Calculated properties

rutile VO2, (001)-oriented surface, 4.3 Å film | PBE | DOS within ~0.2 eV of EF: 0.363 states/eV per atom | spin polarization near the Fermi level: 98.80 % | largest local magnetic moment (spin contribution): 0.631 Bohr magnetons
NiFeB2 (Amm2, #38), (010)-oriented surface, 7.1 Å film | PBEsol | DOS within ~0.2 eV of EF: 0.589 states/eV per atom | spin polarization near the Fermi level: -21.73 % | largest local magnetic moment (spin contribution): 1.940 Bohr magnetons
NiAs-type CrSb, (10-10)-oriented surface, 10.3 Å film | PBE | DOS within ~0.2 eV of EF: 0.434 states/eV per atom | spin polarization near the Fermi level: 44.46 % | largest local magnetic moment (spin contribution): 3.545 Bohr magnetons
Ta2AsP (Imm2, #44), (100)-oriented surface, 6.7 Å film | PBEsol | DOS within ~0.2 eV of EF: 0.466 states/eV per atom
hexagonal Pd2As | PBEsol | DOS within ~0.2 eV of EF: 0.558 states/eV per atom
Al12Ta (Im-3, #204), (001)-oriented surface, 7.7 Å film | PBE | DOS within ~0.2 eV of EF: 0.404 states/eV per atom
SnAg3, (100) film, about 7 Å thick, with Pd for the outermost Ag | r2SCAN+SOC (remark: doubtful) | DOS within ~0.2 eV of EF: 0.373 states/eV per atom
Al2NiCo (P4/mmm, #123) | PBE | DOS within ~0.2 eV of EF: 0.458 states/eV per atom | average band velocity magnitude at EF: 4.923 10⁵ m/s | spin polarization near the Fermi level: 21.99 % | largest local magnetic moment (spin contribution): 0.529 Bohr magnetons
InAg, (100) film, about 7 Å thick (on the ordered crystal's own axes), with Sn for the outermost In | LDA | DOS within ~0.2 eV of EF: 0.580 states/eV per atom
CdO (Fm-3m, #225), (001)-oriented surface, 7.2 Å film | PBE | DOS within ~0.2 eV of EF: 0.074 states/eV per atom
Ru (Fm-3m, #225), (111)-oriented surface, 8.7 Å film | PBE | DOS within ~0.2 eV of EF: 1.717 states/eV per atom
V2AlC MAX phase (P63/mmc), (10-10) surface, 12.6 Å film | r²SCAN | DOS within ~0.2 eV of EF: 0.695 states/eV per atom